Calculated properties

| Formula | Space group | Functional | Result |
|---|---|---|---|
| Ru2YGe2B | P4/mmm | r2SCAN meta-GGA | computed bandgap energy 0.00 eV |
| Cu2Rh3Sb | P-3m1 | r2SCAN meta-GGA | minimum rhodium–copper bond distance d_min 2.54 Å; minimum rhodium–antimony bond distance d_min 2.62 Å |
| Ti2PbNaO6 | C2/c | r2SCAN meta-GGA | minimum titanium–oxygen bond distance d_min 1.76 Å; minimum lead–oxygen bond distance d_min 2.26 Å; minimum sodium–oxygen bond distance d_min 2.40 Å |
| Al2LaCaSi2 | P-3m1 | r2SCAN meta-GGA | n(Si 3p) per atom summed over filled states 3.3; occupied Si 3p band centre relative to E_F -3.14 eV |
| KCs3Sb2O5 | Cm | r2SCAN+rVV10 shifted to the HSE06 gap | n(589 nm) at 20° from the a axis 1.84; refractive index (589 nm, 30° from c) 1.90; refractive index n along [010] at λ = 589 nm 1.91 |
| In2SeS2 | P-3m1 | HSE06 hybrid DFT | computed bandgap energy 1.05 eV |
| WMoC2 | Pmm2 | r2SCAN meta-GGA | L* (CIELAB colour) 74; CIELAB red-green coordinate a* 0.00; CIELAB b* (+ yellow, − blue) -4; C* (CIELAB color) 4 |
| V5FeRu2 | I4/mmm | r2SCAN meta-GGA | incompressibility 193 GPa |
| In4Mg4Ca5 | I4/m | r2SCAN meta-GGA | electric field gradient V_zz at Mg 1.14 ×10²¹ V/m²; quadrupole asymmetry parameter for magnesium 0.13; magnitude of C_Q(Mg) 5.49 MHz; max. NQR freq. (Mg) 1.64 MHz; electric field gradient V_zz at In -4.83 ×10²¹ V/m²; quadrupole asymmetry parameter for indium 0.79 |
| Al2AgTa | P4/mmm | r2SCAN meta-GGA | Fermi-level DOS including spin-orbit effects 0.24 per eV per atom |
| TeOF2 | P2_1 | r2SCAN+rVV10 shifted to the HSE06 gap | n_∞ 1.82; electronic dielectric constant 3.33; refractive index at 589 nm 1.86; long-wavelength birefringence 0.011; optical birefringence at 589 nm 0.013; Abbe number 34 |
| Al3U2C4 | P6_3/mmc | r2SCAN meta-GGA | formation energy -0.30 eV/atom |
| CrNa2CsO4 | I-42m | r2SCAN+U | magnetic moment per atom 0.00 μB per atom |
| Al2Cu3Ba | Cmcm | r2SCAN meta-GGA | formation energy -0.25 eV/atom |
| Sr6Ge2NF | Fm-3m | r2SCAN+rVV10 | n(F 2p) per atom summed over filled states 5.7; VBM-referenced center of mass of the occupied F 2p partial DOS -8.56 eV |
| V5P2N | Pbam | r2SCAN meta-GGA | n(V 3d) per atom summed over filled states 4.0; occupied V 3d band centre relative to E_F -2.37 eV; n(P 3p) per atom summed over filled states 3.6; occupied P 3p band centre relative to E_F -5.23 eV; n(N 2p) per atom summed over filled states 4.1; occupied N 2p band centre relative to E_F -6.16 eV |